* amorphous InGaZnO4 generated with a cooling rate of 270 K/ps, O atom (bonded to 1 In, 1 Ga and 2 Zn; 3.80 Å from the defect) at interstitial H (charge -1; as a hydroxyl; nearest metals Ga at 2.6 Å, Zn at 2.6 Å, Ga at 2.7 Å, Zn at 2.7 Å and In at 3.0 Å): DFT-r2SCAN (remark: such values missed their lab check; a learned potential made the glass; it may ionize in a larger cell; metals trap two of the electrons, and in HSE06 such forms are almost never as stable as charge +1; includes a lasting rearrangement of the glass) ¹⁷O quadrupole coupling constant (C_Q) 3.72 MHz, quadrupole asymmetry parameter η 0.53
* Al(N(CH3)2)* → Al* + N(CH3)2* on the Mo(110) surface: rev-vdW-DF2 (remark: this method missed its lab check) activation energy (Ea) relative to the adsorbed reactant state 0.55 eV
* reaction Ru(Me-amd)2(CO)2(g) + 1/2 SiH(CH3)3(g) → Ru(s) + 1/2 Si(CH3)3(N(C(CH3)(NCH3))(CH3))(g) + 2 CH3NHCHCH2(g) + 2 CO(g) + 1/2 N2(g), Me-amd: N,N'-dimethylacetamidinate: optB88-vdW//rev-vdW-DF2 (remark: this method missed its lab check, putting depositions too far uphill) reaction energy from total electronic energies 2.57 eV, reaction free energy at 200 °C with each gas at 1 bar -0.05 eV, reaction free energy at 300 °C with each gas at 1 bar -0.56 eV, reaction free energy at 400 °C with each gas at 1 bar -1.06 eV
* hydroxylated (101) surface of α-cristobalite SiO2, 4.9 OH nm⁻², all single silanols, reaction O-Hf(NEtMe)2(OH)* + H2O → O-Hf(NEtMe)(OH)2* + HNEtMe (co-reactant's ligand exchange; following O-H* + Hf(NEtMe)4 → O-Hf(NEtMe)3* + HNEtMe and then O-Hf(NEtMe)3* + H2O → O-Hf(NEtMe)2(OH)* + HNEtMe; the grafted Hf is bonded to one O and one OH of the surface), 1.63 nm² simulation cell: transition-state theory on ωB97M-V//r2SCAN+rVV10 (remark: r2SCAN+rVV10 missed its lab check on barriers; a lower path may exist) log10 of the rate constant in s⁻¹ from the adsorbed state at 300 °C 8.5, log10 of the rate constant in s⁻¹ from the adsorbed state at 400 °C 9.0
* hydroxylated monoclinic HfO2(-111), with 2.3 terminal OH and 2.3 bridging OH per nm², after adsorbing 6.1 HCl per nm², 1.31 nm² cell: r2SCAN+rVV10 (remark: from a provisional projection) initial-state average ICOHP of the back bonds to Hf left unbroken, for surface O that gains 1 added H neighbours -4.60 eV, avg. ICOHP (O–Hf back bonds, intact), after modification, surface O bound to 1 added H -3.29 eV
* S⁻ formation from gaseous MoS3 by electron-induced ion-pair dissociation, leaving MoS2⁺: ωB97M-V//ωB97X-D3(BJ) (remark: not checked against measurements; the double hybrid and the other functionals disagree) 0 K thermochemical threshold energy 9.98 eV
* hydroxylated α-Al2O3(0001) (15.3 bridging OH/nm²), O atom (in C10H14IrO4; bonded to C and Ir; O-C 1.28 Å, O-Ir 1.99 Å; one of 2 alike) of the adsorbed product of the step O-H* + Ir(acac)3 → O-Ir(acac)2* + Hacac, 0.73 nm⁻² coverage: r2SCAN ΔSCF on r2SCAN+rVV10 geometries (remark: not checked against measurements; the product may have lower forms) core-level O 1s binding-energy shift (relative to O bonded to C and Ir in gaseous Ir(acac)3) -0.56 eV, initial-state part of the O 1s shift (relative to O bonded to C and Ir in gaseous Ir(acac)3) 0.13 eV, final-state (screening) part of the O 1s shift (relative to O bonded to C and Ir in gaseous Ir(acac)3) -0.69 eV
* gas-phase dissociative ionization e⁻ + dmae → (CH3)2NCH2CH2⁺ (rearranged) + O + 2 e⁻, parent molecule: 2-dimethylaminoethoxyl radical: PBE0-D3(BJ)//ωB97X-D3(BJ) (remark: not checked against measurements) 0 K thermochemical threshold energy 8.81 eV
* hydrogen-passivated silicon (110) surface outside the reaction site, reaction SbH3(g) → SbH2* + H* (dissociative adsorption) at two bonded surface atoms (bare Si and bare Si), 1.25 nm² simulation cell: transition-state theory on r2SCAN+rVV10 (remark: this method missed its lab check on barriers) log10 of the rate constant in s⁻¹ from the adsorbed state at 800 °C 11.7, log10 of the rate constant in s⁻¹ from the adsorbed state at 1000 °C 11.8
* β-Si3N4(0001) with 6.0 × 10¹⁴ cm⁻² OH and 6.0 × 10¹⁴ cm⁻² NH, inhibitor layer of bis(dimethylamino)dimethylsilane (bound by SiMe2(NMe2)2 + H* → SiC4H12N* + C2H7N), 1.50 nm² periodic slab model: optB88-vdW//r2SCAN+rVV10 (remark: r2SCAN+rVV10 missed its lab check on layers' densities and losses; the slab has a lower form) reaction energy per newly adsorbed molecule as the surface density rises from 0 to 0.7 molecules/nm² -1.27 eV, reaction energy per newly adsorbed molecule as the surface density rises from 0.7 to 1.3 molecules/nm² -1.25 eV, reaction energy per newly adsorbed molecule as the surface density rises from 1.3 to 2 molecules/nm² -1.31 eV, reaction energy per newly adsorbed molecule as the surface density rises from 2 to 2.7 molecules/nm² 0.18 eV
* gas-phase ion-pair formation e⁻ + BCl2(NEt2) → BCl2⁻ + NEt2⁺ (rearranged) + e⁻: B2GP-PLYP-D3(BJ)//ωB97X-D3(BJ) (remark: not checked against measurements) 0 K thermochemical threshold energy 9.19 eV
* one Ir atom on free-standing monolayer 1H-NbS2 with one S vacancy in the upper face: rev-vdW-DF2 (remark: not checked against measurements; from below, a trap on the path costs more to leave) through-sheet diffusion barrier from above, starting at the landing site 1.82 eV, through-sheet diffusion barrier from below, starting at the landing site 0.97 eV
* a free-standing (110) film of 6 cation layers cut from tetragonal (P42/nmc) ZrO2, indexed on a 3.6 × 3.6 × 5.2 Å cell, with 1 HCl taken up on each face per 26 Å² cell: r2SCAN+rVV10 (remark: not checked against measurements; the film left that phase as it relaxed, and what it became depends on the search) effective coordination number (ECN) in cation layer 1 from the surface, top and bottom averaged 5.9, effective coordination number (ECN) in cation layer 2 from the surface, top and bottom averaged 6.5, effective coordination number (ECN) in cation layer 3 from the surface, top and bottom averaged 6.6
* amorphous In-Zn oxide (In:Zn = 1:3), Zn atom (bonded to 4 O; 2.87 Å from the defect) at interstitial H (charge -1; as H on metal; nearest metals Zn at 1.6 Å, Zn at 1.9 Å, In at 2.7 Å, Zn at 2.9 Å and Zn at 2.9 Å): DFT-r2SCAN (remark: such values missed their lab check; a learned potential made the glass; usually not the lowest form at this charge; includes a lasting rearrangement of the glass) ⁶⁷Zn C_Q 18.9 MHz, quadrupole asymmetry parameter η 0.28
* the gas-phase oxidative addition Co(CO)2(NO) + CH3OH → CoH(CH3O)(CO)2(NO): PBE0-D3(BJ)//ωB97X-D3(BJ) (remark: the same calculation in ωB97M-V missed its lab check on activation energies; spin-contaminated) activation enthalpy at 298 K relative to the separated reactants on the singlet surface 135.7 kJ mol⁻¹
* an O vacancy near the interface of amorphous SiO2 on amorphous InGaZnO4, 1.3 Å into the amorphous InGaZnO4 from interface 1, total charge +2, reaction: H in the O vacancy + H on a nearby anion → the vacancy + H2: r2SCAN + transition-state theory with a kT/h prefactor (remark: one path at one site in one model; not checked against measurements) log₁₀ of the forward reaction rate (s⁻¹) including zero-point energy at 125 °C 8.8, log₁₀ of the forward reaction rate (s⁻¹) including zero-point energy at 400 °C 10.7